formula; space group; case; theory; remark; result
ordered ZnS0.5Te0.5; R3m; (10-10) in-plane biaxial strain of +3%; PBE0-1/3; -; calculated direct band gap 2.119 eV
RhGe2; Fm-3m; -; SCAN; -; "electronic density of states near the Fermi level (within about 0.2 eV) 0.368 states/eV per atom; ⟨vF⟩ 7.903 10⁵ m/s"
In2 Se5 Sn1; P1; -; DFT-PBEsol; -; me* 0.14 m_e
Ag2 Y1 Zr1; Amm2; -; DFT (LDA); -; "electronic density of states near the Fermi level (within about 0.2 eV) 1.258 states/eV per atom; ⟨vF⟩ 1.976 10⁵ m/s"
Hf3MoCN3; Amm2; -; MACE-MPA-0 (machine-learned potential); -; bulk elastic modulus 259 GPa
Ag1 Al3 In1; I4mm; -; DFT-r2SCAN; -; Γ-point frequency of the computational cell's topmost phonon branch 366.1 cm⁻¹
Ag3 Au3 F2 H4; Cm; -; DFT (LDA); doubtful: the gap is so narrow that the bands may be crossed or inverted; calculated direct band gap 0.658 eV
Rh2 Sc1 Zr1; P4/mmm; -; DFT-PBEsol; -; bulk elastic modulus 158 GPa